| crystal | symmetry | system | functional | remark | result |
|---|---|---|---|---|---|
| ordered HfS₁.₅Se₀.₅ | P3m1 | S_Se⁰, supercell size: 24 atoms | LDA | doubtful | density of states within about 0.4 eV of the Fermi level 0.210 states/eV per atom |
| NbMoAl10 | R-3 | neutral Mo-on-Nb antisite, 48-atom cell | r²SCAN | - | mean outward shift of the defect site's first shell of neighbours -0.019 Å; largest shift of a host atom 0.026 Å |
| rock-salt CaS | Fm3̄m | (001) surface, t_film = 5.6 Å | PBEsol | - | surface energy 0.5 J/m2 |
| WGeSn | C2/m | (100) surface, 8.6 Å film | PBEsol | - | mean distance to the nearest neighbour 2.735 Å; distance between the film's outermost nuclei 7.814 Å; shortest distance between two atoms 2.641 Å |